Computed values

[r2SCAN] BiTaO₄ in No. 52, (010) surface: semilocal IP = 5.24 eV, semilocal EA = 1.70 eV
[r²SCAN+rVV10] AgTaF₈ in No. 63, (100) surface (remark: about 0.7 eV less on a face of like energy): semilocal IP = 9.86 eV, semilocal EA = 8.76 eV
[r²SCAN+rVV10] Rb3K(TeO3)2 in P-3, (0001) surface, against: Si (remark: about 0.4 eV more on a face of like energy): semilocal IP = 4.22 eV, semilocal EA = 0.33 eV
[r2SCAN] KY₂AgO₄ in No. 164, (0001) surface, against: InP (remark: about 3.5 eV more on a face of like energy): semilocal IP = 1.04 eV, semilocal EA = -2.30 eV
[r²SCAN+rVV10] Tl₄Al₂SiTe₂S₅ in No. 2, (10-2) surface: semilocal IP = 4.41 eV, semilocal EA = 3.44 eV
[r²SCAN+rVV10] BaIn₂SiSe₂S₄ in No. 144, (11-20) surface, against: water: semilocal IP = 6.02 eV, semilocal EA = 3.51 eV
[r²SCAN+rVV10] CsPrTeCl₂ in No. 62, (101) surface, against: GaAs (remark: 4f levels left out): semilocal IP = 5.01 eV, semilocal EA = 2.87 eV
[r²SCAN+rVV10] RbGeBr3 in R3c, (11-20) surface, against: TiO2 (remark: a learned potential puts a cut that couldn't be used 0.07 J/m² lower): semilocal IP = 4.85 eV, semilocal EA = 3.65 eV
[r²SCAN+rVV10] CsGa(SO₄)₂ in No. 147, (0001) surface: semilocal IP = 5.50 eV, semilocal EA = -0.34 eV
[r2SCAN] Cs₃BO₃ in No. 167, (0001) surface: semilocal IP = 1.24 eV, semilocal EA = -0.63 eV
[r²SCAN+rVV10] La₂GaN₃ in No. 15, (010) surface, against: GaN (remark: about 1.5 eV more on a face of like energy): semilocal IP = 2.51 eV, semilocal EA = 0.44 eV
[r2SCAN] α-Sr3(PO4)2 in R-3m, (0001) surface, against: SiC: semilocal IP = 4.57 eV, semilocal EA = -1.85 eV
[r²SCAN+rVV10] Rb2CaZrO4 in Pbcm, (001) surface: semilocal IP = 1.54 eV, semilocal EA = -2.83 eV
[r²SCAN+rVV10] Bi2ZnV2O9 in Cmc21, (100) surface: semilocal IP = 8.30 eV, semilocal EA = 7.23 eV
[r²SCAN+rVV10] NaLiAl₂Te₄ in No. 82, (101) surface, against: water (remark: from the mean of two faces 0.6 eV apart): semilocal IP = 5.75 eV, semilocal EA = 2.95 eV
[r²SCAN+rVV10] Ge₃Mo₂O₁₂ in No. 10, (001) surface: semilocal IP = 7.88 eV, semilocal EA = 6.45 eV